Simulation summary

CsRbPtI6 (F-43m) by DFT (PBEsol) -> Voigt–Reuss–Hill shear modulus 5.97 GPa, Hill-averaged Young's modulus 15.34 GPa, maximum zone-centre vibrational frequency of the computational cell 182.5 cm-1, ΔH_mix relative to Rb2PtI6 (Fm-3m) and Cs2PtI6 (Fm-3m) 0.501 meV/atom, Hill-averaged Poisson ratio 0.285, longitudinal sound velocity v_l (polycrystalline) 1.893 km s⁻¹
MnFe2Co (P2/m) by MEAM (force field) -> Voigt–Reuss–Hill shear modulus 66.93 GPa, Hill-averaged Young's modulus 178.7 GPa
LaYGeO5 (Pc) by SevenNet-0 (machine-learned potential) -> Voigt–Reuss–Hill shear modulus 30.91 GPa, Hill-averaged Young's modulus 81.27 GPa, Hill-averaged Poisson ratio 0.315
Cu2GaAlO4 (P-3m1) by DFT (PBEsol) -> Voigt–Reuss–Hill shear modulus 70.60 GPa, Hill-averaged Young's modulus 186.6 GPa, single-crystal elastic constant C11 267.9 GPa, single-crystal elastic constant C12 82.59 GPa, single-crystal elastic constant C13 102.6 GPa